At the r2SCAN+D3(BJ) level, Mg2SnGeO6 (space group C2/m) (remark: doubtful: the cell and its end members may not have kept one structure) shows an energy of mixing from MgGeO3 and MgSnO3 in the Cmcm structure of 13.22 meV/atom.